Computed values

Task: estimate the DFT (r2SCAN) result for the (001) face of SrMg3GeN4 (Cm, monoclinic) (remark: may be polar).
Answer: surface energy 1.4 J/m2

Q: What does DFT (r2SCAN) give for the (10-13) surface of Pr5Co19B6 (P6/mmm)?
A: The surface energy is 1.9 J/m2.

Q: What does DFT (r2SCAN) give for the (114) surface of BaPt2As2 (I4/mmm)?
A: The surface energy is 0.6 J/m2.

Task: estimate the r2SCAN+rVV10 result for the (110) surface of Cu2Al2Te3S (C2).
Answer: surface energy 0.5 J/m2

Q: What does DFT (r2SCAN) give for the (100) surface of Sc3Ga5O12 (Ia-3d)?
A: The surface energy is 1.5 J/m2.

Task: estimate the DFT (r2SCAN) result for the (0001) face of ZrNiGa (P-62m, hexagonal) (spin polarisation off).
Answer: surface energy 2.1 J/m2

Task: estimate the DFT (r2SCAN) result for the (001) surface of Fe2Co (I4/mmm).
Answer: surface energy 2.9 J/m2

Q: What does DFT (r2SCAN) give for the (101) face of Ba3ZnO4 (Pnma, orthorhombic)?
A: The surface energy is 0.6 J/m2.

Task: estimate the DFT (r2SCAN) result for the (110) face of Fe13Ge2 (C2/m, monoclinic).
Answer: surface energy 2.2 J/m2

Q: What does DFT (r2SCAN) give for the (101) surface of Li2HgSnTe4 (I-42m)?
A: The surface energy is 0.2 J/m2.

Task: estimate the DFT (r2SCAN) result for the (001) face of anticotunnite Li2O.
Answer: surface energy 0.7 J/m2

Task: estimate the DFT (r2SCAN) result for the (001) surface of Hg3BeS4 (I-42m).
Answer: surface energy 0.3 J/m2

Task: estimate the DFT (r2SCAN) result for the (221) face of L12 Fe3Ni (Pm-3m, cubic).
Answer: surface energy 2.4 J/m2

Q: What does r2SCAN+rVV10 give for the (11-20) face of Cd3Te2S (P3m1, trigonal)?
A: The surface energy is 0.3 J/m2.

Q: What does DFT (r2SCAN) give for the (310) face of PrMnO4 (I41/amd, tetragonal)?
A: The surface energy is 0.7 J/m2.

Task: estimate the DFT (r2SCAN) result for the (001) face of Nd2ThSi4 (Immm, orthorhombic).
Answer: surface energy 0.9 J/m2

Task: estimate the DFT-PBEsol result for the (123) face of Y3Ni3Ga8 (Immm, orthorhombic) (spin polarisation off).
Answer: surface energy 1.4 J/m2

Task: estimate the r2SCAN+rVV10 result for the (0001) face of PtAgBi2 (P-3m1, trigonal).
Answer: surface energy 0.9 J/m2

Q: What does DFT (r2SCAN) give for the (10-11) face of Zr2Fe3Si (P63/mmc, hexagonal)?
A: The surface energy is 2.5 J/m2.

Q: What does DFT (r2SCAN) give for the (010) face of NiIrO4 (Cmmm, orthorhombic)?
A: The surface energy is 0.8 J/m2.

Q: What does r2SCAN+rVV10 give for the (11-2) face of Ca5P8 (C2/m, monoclinic)?
A: The surface energy is 0.9 J/m2.

Q: What does DFT (r2SCAN) give for the (331) face of MnFeCo2 (Fm-3m, cubic)?
A: The surface energy is 2.8 J/m2.

Q: What does r2SCAN+rVV10 give for the (10-12) face of PF5 (P63/mmc, hexagonal)?
A: The surface energy is 0.1 J/m2.

Q: What does DFT (r2SCAN) give for the (041) face of ZrSnTe4 (Cmc21, orthorhombic)?
A: The surface energy is 0.1 J/m2.